Computed values

ScPt2In7 (I4/mmm) was studied in DFT-r2SCAN, where its ρλ along the worst axis equals 21.3 ×10⁻¹⁶ Ω m².